Calculated properties

compound, symmetry, case, method, remark, net magnetic moment of the simulation cell (spin only) [Bohr magnetons], highest spin moment of any atom [Bohr magnetons]
In2CrTeO8, Cmmm, "F_O center (next to 1 Cr), substituted fraction x = 1/16", DFT (r2SCAN), -, 5, 2.477
CuRhF6, P-31c, "O_F center, 8.33% O doping", SCAN0, "doubtful: the cells may be in different spin or electronic states, so their differences needn't come from the stated change", 3, 0.890
germanium monoxide, -, "Al_Ge center in a sheet, 25% Al doping", DFT-PBEsol, -, 1, 0.089
tungsten trioxide, P-421m, "Co_W center, substituted fraction x = 1/8", DFT (r2SCAN), -, 3, 0.918
K2NaTlI4, P2/m, "S_I center (next to 3 K, 2 Na and 1 Tl), substituted fraction x = 1/16", DFT-PBEsol, -, 1, 0.287
MnCu4Sn, Cm, "neutral Sn vacancy, 36-atom cell", hybrid DFT (HSE06), -, 0.601, 4.520
Sr3SiO5, P4/ncc, "In substituting for Si, 1 in 4", r²SCAN+rVV10, -, 1, 0.260
FeSb4, C2221, "N_i^0 center, 30-atom supercell", DFT-PBEsol, "doubtful: the moment doesn't fit the electron count, so bands are partly filled on this k-mesh", 0.640, 0.277
Ac2NOCl, P3m1, "V_Ac^0 center (next to 1 N and 3 O), 30-atom supercell", DFT-PBEsol, "doubtful: the moment doesn't fit the electron count, so bands are partly filled on this k-mesh", 0.875, 0.227
TlSn2Br5, Fmmm, "Cd_Tl center, substituted fraction x = 1/4", DFT (LDA), -, 0.997, 0.303
SrRhF6, R-3m, "H_i^0 center, 24-atom supercell", DFT (r2SCAN), -, 2, 0.601
Al6P4AsSb, Pm, "neutral As vacancy, 48-atom cell", DFT-PBEsol, -, 1, 0.127
VCoGe, F-43m, "Ge_V^0 center, 24-atom supercell", DFT (r2SCAN), -, 1, 0.148
Ba2BiTaO6, R-3, "Pd substituting for Bi, 1 in 4", TASK, "doubtful: the moment doesn't fit the electron count, so bands are partly filled on this k-mesh", 1.745, 1.212
InAl3P2As2, Amm2, "V_As^0 center (next to 2 Al and 2 In), 32-atom supercell", MVS, -, 1, 0.084
thallium bromide, P63/mmc, "Zn_Tl center, substituted fraction x = 1/18", r²SCAN+rVV10, -, 1, 0.182